## 8H-ZnS (P63mc), S 2p core level, reference: 2H-TaS2, in space group 194
DFT (r2SCAN) results
binding energy from the valence band top: 161.03 eV
binding energy shift: 0.22 eV
initial state part of the shift: -0.59 eV
screening part of the shift: 0.80 eV